DFT (PBEsol) run on InGaAlP3 (space group C2221) finished: K0 = 79 GPa
DFT (PBEsol) run on TaBaO₃ (space group #221) finished: K0 = 196 GPa
DFT (r2SCAN) run on ordered CdSe₀.₅Te₀.₅ (space group #115) finished: K0 = 46 GPa
PET-OMat-S (machine-learned potential) run on Ir2TlPb2 (space group P-3m1) finished: K0 = 96 GPa